Simulation summary

[HSE06 hybrid DFT] gallium(III) arsenide, antimony incorporated on the gallium sublattice (SbGa), net charge +2 e (remark: from a small supercell, whose images affect the defect strongly): onsite force constant Φ_ii of the antimony atom along any direction = 12.2 eV/Å²
[ωB97M-V/SMD//B3LYP-D4] aqueous Ge(OH)F2-OGe(OH)3 + H2O2 reaction (Ge–O cleaved, etchant O–O bond preserved, GeO2 cluster model), 1 M etchant, 3 more waters treated explicitly, associative channel (remark: this method missed its lab check): ΔE_el(separated reactants → reactant complex) = -57.3 kJ/mol, ΔE_elec of TS1 (Ge-O formation) vs. separated reactants = -50.2 kJ/mol, electronic energy of the first intermediate (adduct) relative to the separated reactants = -84.4 kJ/mol, electronic energy change from the separated reactants to the second transition state, in which a new Ge–O bond is formed = -60.1 kJ/mol, electronic energy of the adduct intermediate IM2 with respect to the separated reactants = -66.4 kJ/mol, electronic energy of TS3 (H transfer) relative to the separated reactants = -54.9 kJ/mol
[CCSD(T)//ωB97X-D3(BJ)] reaction BiF2(g) + e⁻ → BiF⁺(g) + F⁻(g) + e⁻ (remark: not checked against measurements): reaction threshold energy from thermochemistry at 0 K = 8.78 eV
[r2SCAN+rVV10] SiMe3(NHSiMe3) adsorbed on Si(100)-(2×1), with one Cl on each dimer atom, intact molecule, surface coverage 0.85 nm^-2: shortest adsorbate-surface H(ads)···Cl(surf) contact (non-bonded) = 2.99 Å
[CCSD(T)//ωB97X-D3(BJ)] addition reaction MoO2F2 + N2H4 → MoO(NH2NH)(OH)F2 in the gas phase (remark: not checked against measurements): ΔH of reaction at 298 K = -48.7 kJ/mol
[rev-vdW-DF2] Cu(dmap)2 adsorbed on Al-terminated θ-CuAl2(001), dmap: 1-dimethylamino-2-propoxide (remark: this method missed its lab check): E_ads (negative if bound) = -4.59 eV, ΔE_f (vs. Cu(s), CH4(g), H2O(g), NH3(g), H2(g)) = 5.94 eV
[harmonic transition-state theory on rev-vdW-DF2] SiHN(C(CH3)(NCH(CH3)2))(CH(CH3)2)* decomposition to SiH* and iPr-amd* on CoSi(100) with Co/Si termination, iPr-amd: N,N'-diisopropylacetamidinate (remark: this method missed its lab check on barriers): log10 of the forward rate coefficient in s⁻¹ at 200 °C = 11.4, log10 of the forward rate coefficient in s⁻¹ at 300 °C = 11.7, log10 of the forward rate coefficient in s⁻¹ at 400 °C = 11.8, 300 °C reverse rate constant per site at unit coverages, log10(k/s⁻¹) = 8.6
[LC-ωPBE-D3(BJ)/SMD//B3LYP-D4] Si-C bond breaking by acid hydrolysis (H3O⁺, aqueous) in the Si(OSiH3)(OH)2-CH3 cluster model of a low-dielectric-constant organosilicate, dissociative mechanism, 3 additional explicit waters, etchant concentration 1 mol/L (remark: this method missed its lab check; probably too high, as the hydronium must stay beside the bond): free energy of the pre-reaction complex with respect to the isolated reactants at 25 °C = 30.3 kJ/mol, Gibbs energy of the first transition state relative to the separated reactants (Si-C breaks and H transfer, 25 °C) = 179.6 kJ/mol, ΔG(separated reactants → intermediate) for bond cleavage without replacement at 25 °C = 164.6 kJ/mol, Gibbs free energy of the product complex relative to the separated reactants at 25 °C = -42.1 kJ/mol
[r2SCAN+rVV10] fluorinated monoclinic ZrO2(-111) surface at a F coverage of 18.0 nm⁻², reaction ZrBr2* + 2 F* → Zr vacancy + ZrF2Br2(g) at a top Zr atom (originally bonded to already come out onto the surface, 6.4 Å from its site, and has 6 F), with surface reconstruction, 1.33 nm² surface cell (remark: not checked against measurements; the surface has many rebuilt forms, and lower ones may exist; the surface is metastable, as it has a lower form): desorption energy of the etching product = 2.44 eV
[HISS] 4H-silicon carbide, molybdenum incorporated on the silicon sublattice (MoSi), at a cubic (k) Si lattice site, total spin moment 0 μB in the +2 charge state and 1 μB in the +1 charge state: mass-weighted atomic displacement between the relaxed +2 and +1 charge states = 0.63 amu^½ Å, largest atomic displacement between the +2 and +1 charge states = 0.05 Å
[RPBE//rev-vdW-DF2] the reaction SiH3N(CH3)2* → N(CH3)2* + SiH3* on Si-terminated tetragonal MoSi2(112) precovered with 12.1 O per nm², 1.24 nm² cell (remark: the surface itself rearranges; the layer has a lower arrangement that the search missed; may include a further rebuilding of the surface): E_TS − E_IS, with the adsorbed reactant as initial state = 1.40 eV
[ωB97M-V/SMD//B3LYP-D4] SiH3-OH dissolved in water, reactant, before attack at the bond written as a dash: Si–O(leaving group) Wiberg bond index = 0.75, intrinsic atomic orbital partial charge on the central silicon atom = 1.05 e, charge of the departing O atom in the intrinsic atomic orbital basis = -0.92 e, E(HOMO) = -11.033 eV, lowest unoccupied MO energy (orbital may be spatially diffuse) = 0.998 eV